Ni4LiSb in C2/m
functional: DFT (r2SCAN)
lowest zone-centre optic mode frequency (negative when imaginary): 136.4 cm-1